{"formula": "rhombohedral bismuth(III) telluride", "sg": "R-3m", "lab value": "formation enthalpy -77.4 kJ/mol (298 K)", "xc": "r2SCAN+rVV10", "heat of formation [eV/atom]": -0.27}
{"formula": "orthorhombic Ba2Te", "sg": "Pnma", "xc": "r2SCAN meta-GGA", "crystallographic density D_x [g cm⁻³]": 4.06, "energy of cohesion [eV/atom]": 3.42, "density of states at the Fermi energy [per eV per atom]": 0.23}
{"formula": "tetragonal YTaRu4Sn2", "sg": "I41/amd", "xc": "r2SCAN meta-GGA", "incompressibility [GPa]": 200}
{"formula": "tetragonal TlCuO", "sg": "I4/m", "xc": "r2SCAN+U", "κ_ph,a (300 K, r2SCAN+U BTE) [W/mK]": 0.64, "lattice contribution to the thermal conductivity along b at 300 K (Peierls–Boltzmann equation, r2SCAN with a Hubbard U correction) [W/mK]": 0.64, "κ_ph ∥ c (300 K, BTE, r2SCAN with Hubbard U) [W/mK]": 0.68, "largest principal value of the r2SCAN+U BTE lattice thermal conductivity tensor at 300 K [W/mK]": 0.68, "MFP above which phonons contribute half of κ_L at 300 K from the Boltzmann transport equation with r²SCAN+U [nm]": 7.2, "r2SCAN+U BTE mean phonon thermal conductivity at 300 K neglecting phonon-isotope scattering [W/mK]": 0.65}
{"formula": "rhombohedral LuCuZnTe3", "sg": "R3m", "xc": "r2SCAN+rVV10", "incompressibility [GPa]": 56}
{"formula": "orthorhombic ZnInON", "sg": "Pca21", "xc": "HSE06 hybrid DFT", "conduction-band DOS effective mass from HSE06 [mₑ]": 0.15, "HSE06 Fermi surface complexity factor for electrons": 0.9, "HSE06 electron effective mass along the lightest direction [mₑ]": 0.14, "HSE06 conduction-band effective mass in the heavy-mass direction [mₑ]": 0.16, "assured N_v*K* for electrons (HSE06)": 0.9, "assured conduction-band density of states effective mass at the HSE06 level [mₑ]": 0.15}
{"formula": "U2Mn2C3", "sg": "C2/m", "xc": "r2SCAN meta-GGA", "width of the energy window where the principal components of Re ε differ in sign [eV]": 0.00, "chroma C*": 4, "CIELAB lightness": 79, "red–green coordinate a*": 0.00, "b* value": 4, "minimum ħω_p over polarizations [eV]": 0.97}
{"formula": "TlBi", "sg": "P21/m", "xc": "r2SCAN meta-GGA", "cell volume per atom [A^3/atom]": 32.1}
{"formula": "tetragonal rhodium vanadate", "sg": "I41md", "xc": "r2SCAN meta-GGA", "heat of formation [eV/atom]": -1.85}
{"formula": "rhombohedral K4MgBi2", "sg": "R-3m", "xc": "r2SCAN meta-GGA", "crystallographic density D_x [g cm⁻³]": 2.97, "formation energy with respect to competing phases [meV atom⁻¹]": 77, "energy of cohesion [eV/atom]": 1.87}
{"formula": "BaGeO2", "sg": "Pnma", "xc": "r2SCAN+rVV10", "magnetic moment [μB/atom]": 0.00}
{"formula": "rhombohedral LaTh3C2As2", "sg": "R-3m", "xc": "DFT (PBEsol)", "shear modulus [GPa]": 63, "E [GPa]": 161}